Simulation summary

[r²SCAN+rVV10] amorphous SiO₂ with 4.1 OH per nm², carrying the product of O-H* + MoOF₄ → O-MoOF₃* + HF, reaction MoOF3* + H2 → MoHF3(OH)*, in-plane cell area 1.45 nm² (remark: not checked against measurements; one patch of a glass that a learned potential made; the slab has a lower form): activation energy Ea referenced to the adsorbed state = 2.28 eV, TS energy relative to separated reactants = 2.19 eV, final-state energy with products adsorbed, relative to reactants at infinite separation = 1.19 eV
[HSE06-D3(BJ)//r²SCAN+rVV10] otherwise clean Si₀.₅Ge₀.₅(001)-2x1, reaction Cl* + H* → HCl(g) (recombinative desorption) at neighbouring atoms of two dimers in one row (Si-Cl and Si-H), in-plane supercell area 2.46 nm² (remark: r2SCAN+rVV10 missed its lab check on barriers; no saddle was found; one random arrangement of the alloy): activation energy = 2.57 eV
[ωB97M-V//r²SCAN+rVV10 with a CCSD(T) cluster correction] β-Si3N4(0001) with 6.0 NH2 and 6.0 NH per nm², reaction N-H* + SiH2(NHtBu)2 → N-SiH2(NHtBu)* + tBuNH2 (first ligand exchange), 1.50 nm² cell (remark: r2SCAN+rVV10 missed its lab check on barriers): Ea (relative to the adsorbed state) = 1.60 eV, transition state energy with respect to the isolated reactants = 0.86 eV, energy barrier of the reverse surface reaction, from adsorbed products = 1.94 eV, overall kinetic barrier for reaction and desorption (largest cumulative climb between any state and a later one) = 1.60 eV
[rev-vdW-DF2//r²SCAN+rVV10] clean (0001) facet of Ru, reaction RuO4 → RuO4* (between the inhibitors) at a full inhibitor layer of butylphosphonic acid (bound by BuPO3H2 → PC4H10O3* + ½ H2; 5.7 per nm²), less one molecule per cell,, in-plane cell area 1.57 nm² (remark: not checked against measurements; other bonds change too; the adsorbed precursor is ionized, so this holds only at about one per cell; the reference layer relaxed to a lower form; the top may be a constrained point on the way into the layer): activation energy Ea referenced to the adsorbed state = 0.22 eV
[rev-vdW-DF2//r²SCAN+rVV10] Si(100)-(2×1):H with one H per dimer atom, reaction Si-H* + HfCp(OMe)3 → Si-OMe* + HfH(C5H5)(OMe)2 (HfCp(OMe)3 = (cyclopentadienyl)trimethoxohafnium), in-plane cell area 1.18 nm² (remark: r2SCAN+rVV10 missed its lab check on barriers; the saddle covers only part of the step): activation energy Ea referenced to the adsorbed state = 0.65 eV, TS energy relative to separated reactants = 0.13 eV
[HSE06-D3(BJ)//r²SCAN+rVV10] amorphous Al2O3 with 7.2 OH per nm², carrying the product of MoF6 → MoF5* + F* (with one of the surface's O pulled off it and onto the Mo in the product's settled form, so that the unit has no bond to the surface), reaction MoOF5* + H2 → MoHF5(OH)*, in-plane cell area 1.11 nm² (remark: not checked against measurements; one patch of a glass that a learned potential made; the precursor's own reaction is doubtful; the slab has a lower form): activation energy Ea referenced to the adsorbed state = 2.43 eV, TS energy relative to separated reactants = 2.31 eV, final-state energy with products adsorbed, relative to reactants at infinite separation = 1.18 eV
[rev-vdW-DF2//r²SCAN+rVV10] Ge(110), with one H on each top Ge atom, etch step (*Ge)(*GeH)2GeH + H2O(g) + H2O(g) → (*Ge)(*GeH)GeH(OH) + *GeH2 + H2O(g) (H2O breaking the Ge-Ge chain bond, with a second H2O as the proton's relay), 1.36 nm² cell (remark: r2SCAN+rVV10 missed its lab check on barriers): forward barrier from the adsorbed state = 1.90 eV, barrier height relative to the separated reactants = 1.42 eV, backward activation energy Ea,b (adsorbed products as reference) = 0.74 eV
[RPBE//r²SCAN+rVV10] clean (0001) facet of Co, reaction Mo(MeCp)(CO)2(NO) → C8H6MoNO3* + H* (by C-H scission; Mo(MeCp)(CO)2(NO) = dicarbonyl(methylcyclopentadienyl)(nitrosyl)molybdenum), in-plane cell area 0.84 nm² (remark: r2SCAN+rVV10 missed its lab check on barriers; other bonds change too): activation energy Ea referenced to the adsorbed state = 1.65 eV, TS energy relative to separated reactants = 1.32 eV
[HSE06-D3(BJ)//r²SCAN+rVV10] amorphous WO3 with 4.1 OH per nm² (a model of tungsten's native oxide), reaction C2H5O* → C2H4O + H* at a full inhibitor layer of ethanol (bound by EtOH + OH* → C2H5O* + H2O; 3.4 per nm²), 1.46 nm² cell (remark: r2SCAN+rVV10 missed its lab check on layers' densities and losses; its electronic state is in doubt; may be too low, as electrons probably enter the slab's coarsely sampled conduction band; one patch of a glass that a learned potential made): activation barrier = 2.38 eV, reaction energy to the adsorbed products = 2.15 eV, reaction energy with products at infinite separation = 2.91 eV, ΔE_des (gaseous product) = 0.77 eV
[HSE06-D3(BJ)//r²SCAN+rVV10] bare monoclinic ZrO₂(1̄11), reaction Hf(NMe2)3* → Hf(NMe2)2* + NMe2* (further dissociation; following Hf(NMe2)4 → Hf(NMe2)3* + NMe2*; the grafted Hf is bonded to three O of the surface), in-plane supercell area 1.33 nm² (remark: not checked against measurements): activation energy = 1.47 eV, energy barrier of the reverse step = 0.25 eV
[r²SCAN+rVV10] amorphous Si₃₆N₂₂C₂₈H₅₄ (SiCN:H, [H] = 39 at.%), reaction Si-C + H2O → Si-OH + H-C of one molecule with one Si-C bond, at the bond with the lowest TS energy found (remark: barely checked against measurements; the glass is a bond-switching model; probably about 0.2 eV too low, to judge by coupled cluster on molecules): reaction barrier measured from the molecule's most stable state beside the bond = 0.93 eV
[r²SCAN+rVV10] borophosphosilicate glass (BPSG) with 3 B and 2 P atoms per 14 Si atoms (Si₂₈B₆P₄O₇₅ cell), reaction B-O + NH3 → B-NH2 + H-O of one molecule with one B-O bond, one representative bond, r = 1.35 Å, attacked atom B (neighbors O ×3), leaving atom O (neighbors B ×1, Si ×1, bond angle 149°) (remark: barely checked against measurements; the glass is a bond-switching model; other bonds change too; probably about 0.2 eV too low, to judge by coupled cluster on molecules; includes the molecule's move from another atom, where it may react more easily): reaction barrier measured from the molecule's most stable state beside the bond = 1.76 eV
[optB88-vdW//r²SCAN+rVV10] amorphous HfO2 with 6.7 OH per nm², reaction O-H* + HfCp(OMe)3 → O-Hf(C5H5)(OMe)2* + MeOH (HfCp(OMe)3 = (cyclopentadienyl)trimethoxohafnium), 1.19 nm² cell (remark: r2SCAN+rVV10 missed its lab check on barriers; one patch of a glass that a learned potential made): activation energy Ea referenced to the adsorbed state = 0.80 eV, TS energy relative to separated reactants = -1.86 eV
[RPBE//r²SCAN+rVV10] adsorbate-free (101̄0) surface of wurtzite-type ZnO, reaction Hf(NMe2)4 → Hf(NMe2)3* + NMe2* (dissociative adsorption), in-plane supercell area 1.34 nm² (remark: r2SCAN+rVV10 missed its lab check on barriers; a higher saddle may lie on the way; crowded by its periodic images; the saddle covers only a later part of the step): Ea (relative to the adsorbed state) = -0.02 eV, transition state energy with respect to the isolated reactants = -0.41 eV, energy barrier of the reverse step = 0.23 eV
[r²SCAN+rVV10] GaAs(110), with one OH on each top Ga and one H on each top As, etch step *Ga + *OH + HF(g) + HF(g) → *Ga-F + HF(g) + H2O(g) (HF turning OH into H2O, with a second HF as the proton's relay), 1.35 nm² slab cell (remark: not checked against measurements; the surface is metastable, as it has a lower form): activation energy Ea, referenced to the adsorbed state = 0.09 eV, TS energy relative to separated reactants = -1.39 eV, transition-state energy relative to the adsorbed products = 0.28 eV, overall barrier height with desorption, max(Ej − Ei) for state j after state i = 1.27 eV
[rev-vdW-DF2//r²SCAN+rVV10] bare Ir(111), reaction Cl* + H* → HCl (ligand's removal by adsorbed hydrogen; following HCl → Cl* + H*), 1.02 nm² cell (remark: not checked against measurements): activation energy = 1.07 eV, energy barrier of the reverse surface reaction, from adsorbed products = 0.03 eV, overall kinetic barrier for reaction and desorption (largest cumulative climb between any state and a later one) = 1.26 eV
[RPBE//r²SCAN+rVV10] clean TiN(100) surface, reaction AlMe2(OiPr) → C5H12AlO* + H* (by C-H scission, on the surface's metal atoms; AlMe2(OiPr) = isopropoxodimethylaluminium), in-plane cell area 1.16 nm² (remark: r2SCAN+rVV10 missed its lab check on barriers): activation energy Ea referenced to the adsorbed state = 1.98 eV, TS energy relative to separated reactants = 1.26 eV
[RPBE//r²SCAN+rVV10] amorphous InGaZnO₄ with 6.9×10¹⁴ OH/cm², reaction O-H* + O-Sn(NMe2)3* → (O)2Sn(NMe2)2* + HNMe2 (later ligand exchange; following O-H* + Sn(NMe2)4 → O-Sn(NMe2)3* + HNMe2; the grafted Sn is bonded to two O of the surface), in-plane supercell area 1.16 nm² (remark: r2SCAN+rVV10 missed its lab check on barriers; one patch of a glass that a learned potential made): activation energy = 0.50 eV
[optB88-vdW//r²SCAN+rVV10] amorphous TiO₂ with 4.1 OH per 100 Å² of surface, reaction C4H12NOSi* + H2O → C4H13NOSi + OH* at a full inhibitor layer of bis(dimethylamino)dimethylsilane (bound by SiMe2(NMe2)2 + H* → SiC4H12N* + C2H7N; 2.0 per nm²), in-plane cell area 1.46 nm² (remark: r2SCAN+rVV10 missed its lab check on layers' densities and losses; a higher saddle may lie on the way; one patch of a glass that a learned potential made): activation energy Ea referenced to the adsorbed state = 1.14 eV, TS energy relative to separated reactants = 0.47 eV
[RPBE//r²SCAN+rVV10] clean (111) facet of Cu, reaction CF3COOH → O2CCF3* + H*, in-plane cell area 0.88 nm² (remark: r2SCAN+rVV10 missed its lab check on barriers): activation energy Ea referenced to the adsorbed state = 0.65 eV, TS energy relative to separated reactants = 0.83 eV